Simulation summary

the gas-phase silylation Ni(CH2CHCH2)Cp + Si2H6 → Ni(SiH3)Cp + SiH3CH2CHCH2
functional: PW6B95-D3(BJ)//ωB97X-D3(BJ)
remark: not checked against measurements; the saddle lies below the separated products
activation enthalpy at 298 K (from separated reactants, singlet path): 52.5 kJ/mol

the gas-phase reaction SbH2(OiPr) → SbH3 + Me2CO
functional: PBE0-D3(BJ)
remark: not checked against measurements
activation enthalpy at 298 K (one step): 204.7 kJ/mol
activation entropy at 298 K and 1 bar (one step): -6 J/(mol K)

gas-phase reaction Ga(vinyl)Cl2 → GaHCl2 + C2H2
functional: r²SCAN-D4//PBE0-D3(BJ)
remark: not checked against measurements
activation enthalpy at 298 K (one step): 242.8 kJ/mol

gas-phase silylation reaction Al(CH₃)₂Cl + SiH₄ → Al(SiH₃)(CH₃)Cl + CH₄
functional: ωB97M-V//ωB97X-D3(BJ)
remark: not checked against measurements
activation enthalpy at 298 K (from separated reactants, singlet path): 151.0 kJ/mol

gas-phase reaction Hf(OiPr)4 + H2S → Hf(OiPr)3(SH) + iPrOH
functional: ωB97M(2)//PBE0-D3(BJ)
remark: not checked against measurements; the saddle lies below the separated products; the barrier from the reactants' complex may be much higher
activation enthalpy at 298 K (one step, from separated reactants): 7.8 kJ/mol

homogeneous gas reaction WO₂Cl₂ + H → WO₂Cl + HCl (abstraction by H)
functional: PW6B95-D3(BJ)//ωB97X-D3(BJ)
remark: the same calculation in ωB97M-V missed its lab check on activation energies; the saddle lies below the separated products; strong spin-orbit coupling is left out
activation enthalpy at 298 K (from separated reactants, doublet path): 13.3 kJ/mol

gas-phase abstraction reaction of TaF₅ with SiCl₃ to give TaF₄ and SiCl₃F
functional: PW6B95-D3(BJ)//ωB97X-D3(BJ)
remark: the same calculation in ωB97M-V missed its lab check on activation energies; a lower saddle may exist; strong spin-orbit coupling is left out
activation enthalpy at 298 K (from separated reactants, doublet path): 7.4 kJ/mol

gas-phase reaction SnBr4 + H2O → SnBr3(OH) + HBr
functional: r²SCAN-D4//PBE0-D3(BJ)
remark: not checked against measurements; the saddle lies below the separated products; the barrier from the reactants' complex may be much higher
activation enthalpy at 298 K (one step, from separated reactants): 61.5 kJ/mol

gas-phase reaction CH3CH2OH + SiH(NH2)3 → H2 + Si(NH2)3(OCH2CH3), second reactant: a molecular model of a hydride on nitride; surface modeled: silicon nitride
functional: r²SCAN-D4//ωB97X-D3(BJ)
remark: not checked against measurements
activation enthalpy at 298 K (from separated reactants, singlet path): 87.8 kJ/mol

the gas-phase oxidative addition Ir(hfac)(CO) + NH3 → IrH(hfac)(NH2)(CO), hfac: hexafluoroacetylacetonate
functional: r²SCAN-D4//ωB97X-D3(BJ)
remark: the same calculation in ωB97M-V missed its lab check on activation energies
activation enthalpy at 298 K (from separated reactants, singlet path): -92.5 kJ/mol

gas-phase reaction SnH3(SiH3) → SnH2 + SiH4
functional: r²SCAN-D4//PBE0-D3(BJ)
remark: not checked against measurements
activation enthalpy at 298 K (one step): 128.3 kJ/mol

gas-phase reaction VI4 + H2O → VI3(OH) + HI
functional: ωB97M-V//PBE0-D3(BJ) in PySCF
remark: not checked against measurements; the barrier from the reactants' complex may be much higher
activation enthalpy at 298 K (one step, from separated reactants): 45.4 kJ/mol

gas-phase reaction CH3CH(CH3)NC(CH3)NC(CH3)CH3 → CH3C(CH3)NC(CH3)NH + CH3CHCH2
functional: ωB97M-V//PBE0-D3(BJ)
remark: this method missed its lab check on main-group barriers
activation enthalpy at 298 K (one step): 281.5 kJ/mol

gas-phase abstraction reaction of RhCl(CO)₂ with CH₃ to give Rh(CO)₂ and CH₃Cl
functional: ωB97M-V//ωB97X-D3(BJ)
remark: this method missed its lab check on activation energies
activation enthalpy at 298 K (from separated reactants, doublet path): 29.2 kJ/mol

gas-phase reaction Mo(NEtMe)4 → MoH(NEtMe)3 + MeN=CHMe
functional: ωB97M-V//PBE0-D3(BJ)
remark: not checked against measurements; the saddle lies below the separated products; the products need a change of spin
activation enthalpy at 298 K (one step): 115.8 kJ/mol
Gibbs energy of activation at 298 K and 1 bar (one step): 119 kJ/mol
Gibbs energy of activation at 500 K and 1 bar (one step): 120 kJ/mol
Gibbs energy of activation at 700 K and 1 bar (one step): 120 kJ/mol

gas-phase silylation reaction MoOF₄ + SiH₄ → MoO(SiH₃)F₃ + HF
functional: PBE0-D3(BJ)//ωB97X-D3(BJ) (ωB97X-V for some structures)
remark: not checked against measurements
activation enthalpy at 298 K (from separated reactants, singlet path): 169.4 kJ/mol

gas-phase conversion of Rh(acac)(cod) to RhH(SiHCl₂)(acac)(cod) via oxidative addition of SiH₂Cl₂, acac: acetylacetonate, cod: 1,5-cyclooctadiene
functional: ωB97M-V//ωB97X-D3(BJ)
remark: this method missed its lab check on activation energies
activation enthalpy at 298 K (from separated reactants, singlet path): 5.7 kJ/mol

gas-phase reaction NH3 + SiH(NH2)3 → H2 + Si(NH2)4, second reactant: a molecular model of a hydride on nitride; surface modeled: silicon nitride
functional: ωB97M-V//ωB97X-D3(BJ)
remark: not checked against measurements
activation enthalpy at 298 K (from separated reactants, singlet path): 131.4 kJ/mol

the gas-phase reaction Bi(NEt2)3 + H2O → Bi(NEt2)2(OH) + HNEt2
functional: ωB97M-V//PBE0-D3(BJ)
remark: not checked against measurements; the reactants first form a complex; the barrier from the reactants' complex may be much higher
activation enthalpy at 298 K (one step, from separated reactants): -1.9 kJ/mol
Gibbs energy of activation at 298 K and 1 bar (one step, from separated reactants): 45 kJ/mol
Gibbs energy of activation at 500 K and 1 bar (one step, from separated reactants): 77 kJ/mol
Gibbs energy of activation at 700 K and 1 bar (one step, from separated reactants): 109 kJ/mol

gas-phase reaction Zr(N(CH3)2)4 → ZrH(N(CH3)2)3 + CH3NCH2
functional: ωB97M(2)//PBE0-D3(BJ)
remark: the same calculation in ωB97M-V missed its lab check on main-group barriers; the saddle lies below the separated products
activation enthalpy at 298 K (one step): 165.4 kJ/mol

gas-phase reaction WBr4 + SiH4 → WHBr3 + SiH3Br
functional: r²SCAN-D4//PBE0-D3(BJ)
remark: not checked against measurements; oxidative addition wasn't searched
activation enthalpy at 298 K (one step, from separated reactants): 69.3 kJ/mol

gas-phase silylation reaction MoO₂Cl₂ + Si₂Cl₆ → MoO₂(SiCl₃)Cl + SiCl₄
functional: PBE0-D3(BJ)//ωB97X-D3(BJ)
remark: not checked against measurements
activation enthalpy at 298 K (from separated reactants, singlet path): 213.9 kJ/mol

gas-phase reaction InCl2(NiPr2) → InCl2(NHiPr) + propene
functional: PBE0-D3(BJ)
remark: not checked against measurements
activation enthalpy at 298 K (one step): 249.1 kJ/mol
activation entropy at 298 K and 1 bar (one step): 0 J/(mol K)

protonolysis reaction Zn(C₂H₅)₂(g) + HCOOH(g) → Zn(C₂H₅)(HCOO)(g) + C₂H₆(g)
functional: r²SCAN-D4//ωB97X-D3(BJ)
remark: the same calculation in ωB97M-V missed its lab check on activation energies
activation enthalpy at 298 K (from separated reactants, singlet path): -20.9 kJ/mol

the gas-phase oxidative addition IrCl3 + NH3 → IrH(NH2)Cl3
functional: r²SCAN-D4//ωB97X-D3(BJ)
remark: the same calculation in ωB97M-V missed its lab check on activation energies; spin-contaminated; strong spin-orbit coupling is left out
activation enthalpy at 298 K (from separated reactants, singlet path): -19.9 kJ/mol

the gas-phase silylation Al(CH3)3 + Si2H6 → Al(SiH3)(CH3)2 + SiH3CH3
functional: PW6B95-D3(BJ)//ωB97X-D3(BJ)
remark: not checked against measurements
activation enthalpy at 298 K (from separated reactants, singlet path): 111.7 kJ/mol

the gas-phase reaction Si(NMe2)3(NEt2) → Si(NHEt)(NMe2)3 + C2H4
functional: r²SCAN-D4//PBE0-D3(BJ)
remark: not checked against measurements
activation enthalpy at 298 K (one step): 275.0 kJ/mol

gas-phase reaction WF6 + Si(OH)(NH2)3 → W(OSi(NH2)3)F5 + HF, second reactant: a molecular model of a silanol on nitride; surface modeled: silicon nitride
functional: r²SCAN-D4//ωB97X-D3(BJ)
remark: not checked against measurements
activation enthalpy at 298 K (from separated reactants, singlet path): 33.6 kJ/mol

gas-phase silylation Ti(N(CH3)2)3Cp + SiH4 → Ti(N(CH3)2)3(SiH3) + CpH
functional: PW6B95-D3(BJ)//ωB97X-D3(BJ)
remark: not checked against measurements
activation enthalpy at 298 K (from separated reactants, singlet path): 228.8 kJ/mol

protonolysis reaction SiH₂I₂(g) + HCl(g) → SiH₂ClI(g) + HI(g)
functional: PBE0-D3(BJ)//ωB97X-D3(BJ)
remark: the same calculation in ωB97M-V missed its lab check on activation energies
activation enthalpy at 298 K (from separated reactants, singlet path): 126.2 kJ/mol

gas-phase reaction Al(CH3CH(CH3)O)(CH3)2 + Si(OH)(CH3)(OSiH3)2 → Al(OSi(CH3)(OSiH3)2)(CH3CH(CH3)O)(CH3) + CH4, second reactant: a molecular model of a silanol beside a methyl; surface modeled: a low-k organosilicate
functional: PBE0-D3(BJ)//ωB97X-D3(BJ)
remark: not checked against measurements
activation enthalpy at 298 K (from separated reactants, singlet path): -49.6 kJ/mol

gas-phase silylation reaction InF₃ + SiH₄ → In(SiH₃)F₂ + HF
functional: r²SCAN-D4//ωB97X-D3(BJ)
remark: not checked against measurements
activation enthalpy at 298 K (from separated reactants, singlet path): 62.8 kJ/mol